Calculated properties

crystal, symmetry, system, functional, remark, surface energy [J/m²]
Hf2Mn3Al, R-3m, (10-11) surface, DFT (r2SCAN), -, 2.07
CsNi₄As₇ (11-20) surface, R-3, without spin polarization, DFT (r2SCAN), perhaps lowered by a distortion, 0.07
VCrCo₂Si₂ (010) surface, Pmn2₁, -, DFT (r2SCAN), -, 2.60
CsRbKAuPb3Sn, P21/m, (010) surface, r2SCAN+rVV10, -, 0.33
ordered HfNbMn₃Ga₀.₅Al₀.₅ (10-13) surface, P-3m1, -, DFT (r2SCAN), -, 2.20
monoclinic Cu₂SnS₃ (010) surface, -, -, r2SCAN+rVV10, -, 0.59
BeCrN₂ (01-15) surface, R3m, without spin polarization, DFT (r2SCAN), may be polar, 2.52
Co₆RhPd (110) surface, Fm-3m, -, DFT (r2SCAN), -, 2.42
Nb6WBi, Pm-3, (210) surface, DFT (r2SCAN), -, 2.22
CuFe₂O₂F₄ (110) surface, P4₂/mnm, -, r2SCAN+rVV10, -, 1.03
ScAuGe, F-43m, (111) surface, DFT (r2SCAN), may be polar, 1.42
Ni₅Pt₇ (110) surface, P4/mmm, -, DFT (r2SCAN), -, 2.15
V₉Mn₁₂InGa₂ (100) surface, I4/mmm, -, DFT (r2SCAN), -, 1.89
K5Ag8TbF32, P422, (211) surface, DFT (r2SCAN), perhaps lowered by a distortion, 0.33
beta-TeO₃ (01-12) surface, -, -, DFT (r2SCAN), -, 1.45
ScTi4Mn2, R-3m, (10-17) surface, DFT (r2SCAN), -, 1.66